monoclinic ZrO₂ (space group No. 14), W on the Zr site, charge +1, spin 1/2, about C1 symmetry by HSE06 → sum of O atomic spin populations 0.20 electrons, sum of W atomic spin populations 0.76 electrons, sum of Zr atomic spin populations 0.04 electrons